Simulation summary

formula  space group  case  functional  remark  result
Pd3Ag13  Amm2  lithium atom occupying a palladium lattice site (Li_Pd) (next to 11 Ag and 1 Pd), 1 in 6  vdW-DF3-opt1  -  density of states within about 0.4 eV of the Fermi level 0.273 states/eV per atom
Sc2Ti2Sn2O  I4/mmm  -  HSE06  -  density of states within about 0.4 eV of the Fermi level 0.686 states/eV per atom
MoCu  P4/mmm  (1 1 0) facet, 9.0 Å film  r2SCAN+SOC  -  density of states within about 0.2 eV of the Fermi level 1.137 states/eV per atom
ordered Cd0.8Hg0.2S0.2Se0.8  Imm2  neutral missing selenium atom (v_Se) (site 3 of 4), 30-atom cell, from the pure elements  r²SCAN  -  formation energy 2.98 eV
TiMo2RuN4  P-3m1  (11-20) surface, 4.3 Å film  r²SCAN  -  work function 3.89 eV
ordered Ga0.875Al0.125As  R3  silicon atom occupying a gallium lattice site (Si_Ga) (site 3 of 3), 1 in 14  HSE06  doubtful: a hybrid seldom loses a moment, so this one has probably kept a false state from its start  calculated gap between filled and empty levels 0.000 eV; net spin moment of the cell 0.000 μB; largest spin moment on one atom 0.000 μB
K2NaRhF6  Fm-3m  (1 1 0) facet, 5.9 Å film  HSE06  -  mean distance to the nearest neighbour 2.126 Å; distance between the film's outermost nuclei 5.230 Å; shortest distance between two atoms 1.938 Å
Na6CdGe2  C2/m  neutral antisite sodium on the cadmium sublattice (Na_Cd), 36-atom cell, from the pure elements  r2SCAN+SOC  -  formation energy 0.90 eV
Ti8CN4  R-3m  Mn substituting for Ti (3-fold site), 1 in 16  PBEsol  -  lattice constant a 5.926 Å; lattice constant c 14.49 Å; mean distance from the doped site to its 3 nearest neighbours 2.015 Å; change in volume per atom -1.042 %
BeAg2SiTe4  I-4  -  LDA  -  calculated band gap 0.80 eV
Mn2PtNi9  P-3m1  (0001) facet, 6.1 Å film  PBEsol  -  mean distance to the nearest neighbour 2.482 Å; distance between the film's outermost nuclei 4.264 Å; shortest distance between two atoms 2.472 Å
ordered Sr0.5Ca0.5PdP  Pmm2  -  HSE06  -  density of states within about 0.4 eV of the Fermi level 0.359 states/eV per atom; highest zone-centre vibration of the computed cell 337.9 cm⁻¹; Poisson's ratio (Hill average) 0.319; longitudinal speed of sound in a polycrystal 4.899 km/s; transverse speed of sound in a polycrystal 2.527 km/s; elastic Debye temperature 305.2 K
Ba2Cu2SO3  Fmmm  -  HSE06  -  transverse speed of sound in a polycrystal 2.689 km/s; elastic Debye temperature 343.3 K
FeCuO3  R-3  (0001) facet, 9.1 Å film  r²SCAN  not the ground state  mean distance to the nearest neighbour 1.858 Å; distance between the film's outermost nuclei 7.521 Å; shortest distance between two atoms 1.823 Å
BeZn3S4  I-42m  (100) surface, 7.8 Å film  PBEsol  -  surface energy 1.45 J/m2
Mo2Pd3  -  film, in (001) orientation,, about 10 Å thick ({100} on the underlying cubic axes), with Pt for the outermost Pd  LDA  -  density of states within about 0.2 eV of the Fermi level 1.036 states/eV per atom